formula & space group & case & method & remark & result \\
\hline
V$_{2}$N & No. 162 & O at an interstitial site, alternative low-energy site, O kicks out a host N atom and occupies its site, coordinated by 6 V and 1 N, 0.17 Å from the nearest ideal N position, with host N displaced off-lattice & RPBE on rescaled r2SCAN geometries & not checked against measurements & relative energy (above r2SCAN's most stable site, which has O next to 6 V and 2 N; without zero-point energy) 0.08 eV \\
MoN & No. 62 & S at an interstitial site, alternative low-energy site, S kicks out a host N atom and occupies its site, coordinated by 6 Mo and 7 N, 0.08 Å from the nearest ideal N position, with host N displaced off-lattice & r2SCAN & not checked against measurements; the small cell strains the interstitial, raising its energy & relative energy (above r2SCAN's most stable site, which has S next to 6 Mo and 7 N, host N displaced off the lattice sites; without zero-point energy) 0.07 eV \\